Formula & Space group & Case & Functional & Result \\
\hline
orthorhombic Hg4Ag2Pd3 & Fmm2 & - & OFR2 & electronic density of states near the Fermi level (within about 0.4 eV) 0.340 states/eV per atom \\
monoclinic TiMo3 & P21/m & (0 1 0) surface plane, 4.4 Å thin film & DFT (r2SCAN) & electronic density of states near the Fermi level (within about 0.2 eV) 1.415 states/eV per atom \\